DFT results

| formula | symmetry | system | functional | remark | result |
|---|---|---|---|---|---|
| hexachlorobenzene | P21/c | - | rev-vdW-DF2 | doubtful | hole mass (harmonic mean over directions) 1.911 m_e |
| AuS2Cl | C2221 | -0.5% uniaxial strain along [100] | rev-vdW-DF2 | doubtful | hole mass (harmonic mean over directions) 0.745 m_e |
| C22H10Cl4N2 | P-1 | at a pressure of 6 GPa | r2SCAN+rVV10 | - | hole mass (harmonic mean over directions) 1.219 m_e |
| ordered Cs0.2Na0.8Cl | Immm | - | GGA-PBEsol | doubtful | hole mass (harmonic mean over directions) 0.984 m_e |
| Al7NSb6 | I-4m2 | - | r²SCAN | - | hole mass (harmonic mean over directions) 0.225 m_e |
| Cu3TaS3Te | R3m | uniaxial ε_[1-100] = +2%, ε⊥ = 0 | GGA-PBEsol | - | hole mass (harmonic mean over directions) 0.595 m_e; energy relative to the unstrained cell 1.803 meV/atom; uniaxial stress, positive in tension 1.462 GPa |
| C12H12N2Te2 | P-1 | at a pressure of 4 GPa | rVV10 | - | hole mass (harmonic mean over directions) 0.719 m_e |
| WO3 | Pm-3m | at 20 GPa | MS-B86bl | doubtful | hole mass (harmonic mean over directions) 1.603 m_e |
| ordered Na0.8Li0.2I | R-3m | (11-20) plane strained biaxially by -1% | r²SCAN | - | hole mass (harmonic mean over directions) 0.966 m_e; energy relative to the unstrained cell 0.694 meV/atom; mean in-plane stress, positive in tension -0.359 GPa |
| C8H12O4 | P-1 | at a pressure of 8 GPa | LDA | - | hole mass (harmonic mean over directions) 1.926 m_e |
| hemusite (Cu6SnMoS8) | - | - | GGA-PBEsol | - | hole mass (harmonic mean over directions) 0.370 m_e |
| LiAgB2S4 | I-4 | [110]–[001] shear strain: +1.12% | GLLB-SC | doubtful | hole mass (harmonic mean over directions) 1.161 m_e |